Simulation summary

triiron tetraselenide (space group Fd3̄m); PBEsol (remark: not the ground state); magnetic moment 0.53 μB per atom; vs expt.: Fe3Se4 (ordered NiAs type, C2/m): saturation moment per atom 0.0986 μB
MoW2Co (space group Ama2); PBEsol+SOC; magnetic moment 0.32 μB per atom
intermetallic W₃Mn (space group Fm3̄m); OFR2; magnetic moment 0.35 μB per atom
BaCoS₂O₈ (space group C2/m); LDA+U; magnetic moment 0.25 μB per atom
ordered LaCo₂Sb₁.₅As₀.₅ (space group Amm2); r2SCAN; magnetic moment 0.39 μB per atom
Cu3Au-type Mn₃Ge, biaxially strained by -2% in the (001) plane; mBEEF; magnetic moment 1.77 μB per atom; vs expt.: unstrained Mn3Ge (D0_22, I4/mmm): saturation moment per atom 0.23 μB (298 K, composition Mn3.4Ge)
Sr₂Cu₂NiO₂Se₂ (space group I4/mmm); PBEsol+SOC; magnetic moment 0.06 μB per atom
D03 Fe₃Ga; r2SCAN+SOC; magnetic moment 1.93 μB per atom
Sr₂FeO₂F₂ (space group I4/mmm), [110] axis strained uniaxially by -3.6%; r2SCAN; magnetic moment 0.53 μB per atom
intermetallic TiV₂Co₆Sn₃ (space group Immm); r2SCAN; magnetic moment 0.67 μB per atom
CoAg5 (space group P4/mmm); r2SCAN+rVV10; magnetic moment 0.33 μB per atom
vanadium thallium fluoride VTl₂F₄ (space group I4/mmm), biaxially strained by +0.8% in the (001) plane; PBEsol; magnetic moment 0.40 μB per atom
LaTi2Ga2 (space group I4/mmm), on the lattice of LaSc2Ga2; HSEsol; magnetic moment 0.59 μB per atom
intermetallic Cu₅NiCo₂ (space group I4/mmm); r2SCAN; magnetic moment 0.51 μB per atom
Ru2Co3 (space group C2/m); HSEsol; magnetic moment 1.41 μB per atom
copper nickel oxide CuNiO₂ (space group C2/m); PBEsol; magnetic moment 0.25 μB per atom
silver gold cobalt oxide Ag₂AuCoO₄ (space group Pm), lattice parameters set to Na₂AuCoO₄ values; HSE06; magnetic moment 0.00 μB per atom
intermetallic DyTi₂Co₂ (space group I4/mmm); PBEsol; magnetic moment 0.97 μB per atom
tin iron iodide SnFe₂I₆ (space group C2/m); r2SCAN; magnetic moment 0.89 μB per atom
Pb₂MnTeO₆ (space group Fm3̄m); vdW-DF2 (remark: not the ground state); magnetic moment 0.30 μB per atom
YVOSe₂ (space group C2/m), pressure: 10 GPa; MS0; magnetic moment 0.40 μB per atom
hafnium vanadium iodide HfVI₆ (space group C2/m), biaxially strained by +1.5% in the (0001) plane; mBEEF; magnetic moment 0.00 μB per atom
intermetallic Ti₄MoCu₃ (space group P4/mmm); r2SCAN; magnetic moment 0.28 μB per atom
Na2MoBr6 (space group R-3), -4.5% uniaxial strain along [11-20]; rVV10; magnetic moment 0.22 μB per atom